Simulation summary

[r²SCAN+rVV10] bare monoclinic WO3(001), ligand transfer O* + SF4 → O-SF3* + F*, which hands F to a top W atom (originally bonded to 5 O), 1.08 nm² cell: r(F-W) at the TS, bond formed = 2.10 angstrom, r(S-O) at the TS, bond formed = 2.02 angstrom, interatomic S-F distance in the activated complex (bond cleaved by the reaction) = 2.11 angstrom, minimum possible magnitude of the TS imaginary frequency = 236 cm-1
[RPBE ΔSCF on r²SCAN+rVV10 geometries] Mo(110) with one threefold-site O atom per two top-layer Mo atoms (2×1 periodicity), N atom (bonded to 2 C and Zr, and to Mo of the surface) of intact adsorbed Zr(NMe2)4, surface coverage 0.89 nm⁻² (remark: not checked against measurements; partly dissociated, with a bond stretched by over 18%): ΔBE(N 1s) vs. N bonded to 2 C and Zr in Zr(NMe2)4(g), after adding the work function Φ of the adsorbate-free surface = 0.31 eV
[RPBE//r²SCAN+rVV10] Si(001)-(2×1) with spectator H adatoms and a single Sn atom in the closest equivalent top-layer site without a direct bond to the reaction site, reaction Si2H6(g) → SiH3* + SiH3* (dissociative adsorption) at the two atoms of one dimer (bare Si and bare Si), 2.36 nm² supercell (remark: not checked against measurements): adsorption energy of the reactant before it reacts (negative values mean binding) = 0.16 eV, reaction energy with the separated reactants as the zero of energy, to the product = -1.86 eV
[ωB97M-V//PBE0-D3(BJ)] gas-phase reaction Y(NEt2)3 → Y(NHEt)(NEt2)2 + C2H4 (remark: not checked against measurements): heat of reaction at 298 K (ΔH, negative if exothermic) = 86.2 kJ mol⁻¹, Gibbs free energy of reaction at 298 K and 1 bar = 27 kJ mol⁻¹, Gibbs free energy of reaction at 500 K and 1 bar = -14 kJ mol⁻¹, Gibbs free energy of reaction at 700 K and 1 bar = -54 kJ mol⁻¹
[a collision-limit estimate on CCSD(T)//PBE0-D3(BJ)] gas-phase reaction Sn(MeCp)2 → Sn(MeCp) + MeCp (remark: not checked against measurements): upper-limit estimate of log10(k∞ / s⁻¹) at T = 200 °C = -9.1, upper-limit estimate of log10(k∞ / s⁻¹) at T = 300 °C = -3.9, upper-limit estimate of log10(k∞ / s⁻¹) at T = 400 °C = -0.3
[HSE06 on r²SCAN geometries] amorphous In-Ga-Zn-O (In:Ga:Zn = 5:1:6), In atom (bonded to 6 O; 3.80 Å from the defect) at an O vacancy holding one H (charge -1; as H on metal; the missing O was bonded to 1 In, 1 Ga and 1 Zn; nearest metals Ga at 1.8 Å, Zn at 2.1 Å, In at 2.7 Å, In at 3.0 Å and Zn at 3.0 Å) (remark: such values missed their lab check, which had only other elements; a learned potential made the glass; it may ionize in a larger cell; metals trap two of the electrons, and in HSE06 such forms are almost never as stable as charge +1; includes a lasting rearrangement of the glass): nuclear quadrupole interaction constant C_Q(¹¹⁵In) = -130 MHz
[LAK with a full core hole on r²SCAN geometries] a-InGaZnO4, O atom (of a hydroxyl; neighbours Zn at 1.94 Å (which has 4 O), In at 2.14 Å (6 O), Zn at 2.14 Å (5 O); H at 0.986 Å; 0.99 Å from the defect) at interstitial H (charge +1; as a hydroxyl; nearest metals In at 2.4 Å, Zn at 2.5 Å, Zn at 2.6 Å, In at 2.6 Å and Ga at 2.7 Å), broadening = 1 eV, energy calibrated to expt. ZnO peak (remark: such values missed their lab check; a learned potential made the glass): O K-edge onset energy (σ = 0.25 Mb) = 534.11 eV, E_centroid (O K-edge XAS, 528–548 eV) = 539.54 eV, O K-edge XAS peak position (1st of 2 peaks) = 536.1 eV, photon energy of O K-edge absorption peak 2 of 2 = 538.4 eV
[HSE06 hybrid DFT] rhombohedral LaAlO3, ruthenium on the aluminum site: distance between Ru and its nearest neighbor O in the +2 charge state = 1.91 angstrom, Δr(Ru) from the lattice site, q = +2 = 0.00 angstrom, distance between Ru and its nearest neighbor O in the +1 charge state = 1.92 angstrom, Δr(Ru) from the lattice site, q = +1 = 0.00 angstrom, distance between Ru and its nearest neighbor O in the 0 charge state = 1.99 angstrom, Δr(Ru) from the lattice site, q = 0 = 0.00 angstrom
[HISS + transition-state theory with r²SCAN prefactors] H interstitial in 1:3:2 (In:Ga:Zn) amorphous In-Ga-Zn oxide (remark: a learned potential made the glass; the activation energy is too high, to judge by measurements): σ(Ea) of the defect diffusivity across samples, q = +1, T = 100–400 °C = 0.23 eV
[B2GP-PLYP-D3(BJ)//ωB97X-D3(BJ)] gaseous [LiH]2, name: lithium hydride dimer (remark: not checked against measurements): IE_v = 8.24 eV, AIE = 7.02 eV
[rev-vdW-DF2] cyclo[CH(O)CHCHCHCHCH]* → cyclo[CCHCH(O)CHCHCH]* + H* on Ir(211) (remark: this method missed its lab check): activation energy from the adsorbed reactant = 0.79 eV
[RPBE//rev-vdW-DF2] Mo3Al (Pm-3n), (211) face, outer planes as cut: Mo2/Al2Mo2/Mo2/Mo2 at depths of 0.0/0.5/1.0/2.0 Å (remark: not checked against measurements): work function Φ = 4.1 eV
[r²SCAN+rVV10] Zn/Ge co-substituted wurtzite AlN with cation-site fractions of 25% Zn and 25% Ge, fully relaxed, single Al24Zn12Ge12N48 SQS: mean qB(Al) = 2.50 e, mean qB(Zn) = 1.12 e, mean qB(Ge) = 2.07 e, mean qB(N) = -2.05 e
[r²SCAN on r²SCAN+rVV10 geometries] hydrogenated amorphous silicon carbide (SiC:H) with 42% H (modelled as Si40C44H60), one Kr atom, at one cell's bottleneck, centred 1.01 Å from the nearest atom of the undisturbed glass, closest contact Kr to H 2.29 Å (remark: not checked against measurements; the glass is a bond-switching model): ETS − E_gas for permeation (TS: highest point of the easiest path through the glass, gas: free-gas reference state) = 3.52 eV, diffusion barrier (highest point on the lowest-barrier path through the glass, relative to the lowest-energy site) = 2.98 eV
[ωB97M-V/SMD//B3LYP-D4 with 12 explicit outer waters] aqueous [TeO(OH)5]⁻, octahedral, singlet: mean IAO-derived total charge carried by the outer-shell waters = -0.24 e
[r²SCAN+rVV10] 5-atom nickel nucleus on the graphene surface, lowest-energy structure found, unreacted with the surface (remark: this method missed its lab check): island binding energy per atom with respect to well-separated adatoms (> 0 if bound) = 1.32 eV, energy cost of splitting off one atom as an isolated adatom = 1.49 eV, energy per metal atom referenced to the bulk phase of the metal = 2.34 eV, binding energy per atom relative to free atoms (positive = bound) = 2.51 eV, E_frag (3 + 2 atoms, fragments adsorbed) = 2.06 eV
[r²SCAN+rVV10] ZnO(10-10) (wurtzite, P6_3mc, bare surface), ligand transfer O* + TiF4 → O-TiF3* + F*, which hands F to a top Zn atom (originally bonded to 3 O), 1.34 nm² supercell: zero-point energy contribution to the adsorption energy prior to reaction = 0.03 eV
[r²SCAN+rVV10//rev-vdW-DF2] H atom transfer from adsorbed CH2NH2 to the Al-terminated θ-CuAl2(001) surface, leaving CH2NH* (remark: not checked against measurements): surface reaction energy ΔE, each adsorbate in its own cell = -0.62 eV
[transition-state theory on HSE06-D3(BJ)//r²SCAN+rVV10] Si(001)-2×1 with H termination, reaction GeH3SiH3(g) + H* → SiH3* + GeH4(g) (exchange with a surface group; the two bonds swap partners) at a surface Ge atom next to Ge, cell area 2.36 nm² (remark: not checked against measurements): decadic logarithm of the rate of passage over the barrier (s⁻¹ per empty site) starting from gas at 1 Torr and 400 °C = -10.7, decadic logarithm of the rate of passage over the barrier (s⁻¹ per empty site) starting from gas at 1 Torr and 600 °C = -7.5, decadic logarithm of the rate of passage over the barrier (s⁻¹ per empty site) starting from gas at 1 Torr and 800 °C = -5.5, decadic logarithm of the rate of passage over the barrier (s⁻¹ per empty site) starting from gas at 1 Torr and 1000 °C = -4.1, log10 of the first-order rate constant in s⁻¹ for barrier crossing from the adsorbed state at 400 °C = -3.2, log10 of the first-order rate constant in s⁻¹ for barrier crossing from the adsorbed state at 600 °C = 0.6
[r²SCAN-D4//ωB97X-D3(BJ)] gaseous GaH3(NH3), name: amminetrihydridogallium (remark: not checked against measurements; the ion is at best metastable): anion vertical detachment energy (anion consists of loosely bound fragments) = 1.29 eV
[r²SCAN+rVV10] dimer-reconstructed Si(100)-(2×1) surface with each dimer atom capped by one Cl, etch step (*Si)2SiCl2 + Cl(g) → (*Si)SiCl3 + *Si• (Cl• breaking the Si-Si back bond; once the site has reacted with 1 Cl2), 1.18 nm² supercell (remark: not checked against measurements; includes the strain of a crowded layer; without the halogen atom's spin-orbit coupling): ΔE_ads before reaction (negative if bound) = -0.44 eV
[transition-state theory on HSE06-D3(BJ)//r²SCAN+rVV10 with a CCSD(T) cluster correction] 4H-SiC(000-1) slab with the remaining surface sites capped by H atoms, reaction SiH3* + H* → SiH2* + H2(g) (elimination from an adsorbed fragment; the group's H leaves with the other site's H) at two neighbouring top atoms (C-SiH3 and C-H), cell area 0.98 nm² (remark: not checked against measurements): log₁₀(k/s⁻¹) for barrier crossing at 1100 °C = -1.3, log₁₀(k/s⁻¹) for barrier crossing at 1350 °C = 1.0, log₁₀(k/s⁻¹) for barrier crossing at 1600 °C = 2.6
[DFT (PBEsol)] wurtzite Al0.67Sc0.33N containing 8.33 at.% yttrium relative to total cations, (0001) film, εxx = εyy = -2%, single SQS cell (Al28Sc16Y4N48) (remark: the same calculation in r2SCAN+rVV10 missed its lab check): electromechanical coupling coefficient k_t² = 14.9 %
[transition-state theory on r²SCAN+rVV10] amorphous TiO2 with 4.1 OH per nm², reaction O-[C3H9Si]* + MoCl5 → O-MoCl4* + [C3H9Si]Cl at a full inhibitor layer of (dimethylamino)trimethylsilane (bound by SiMe3(NMe2) + H* → SiC3H9* + C2H7N; 3.4 per nm²), less one molecule per cell,, 1.46 nm² cell, gas at 10 Pa (remark: not checked against measurements; from a constrained structure, not a true saddle; one patch of a glass that a learned potential made; the separated products may be too high; the true top may be higher; with estimated vibrations): log10(net TOF / s⁻¹) at 250 °C, without competing reactions = 4.1, log10(net TOF / s⁻¹) at 400 °C, without competing reactions = 3.9, log10(net TOF / s⁻¹) at 550 °C, without competing reactions = 3.2